Calculated properties

HISS run on LaRh2Si2N (I4/mmm), +3% biaxial strain in the (100) plane finished: V/N = 16.0 A^3/atom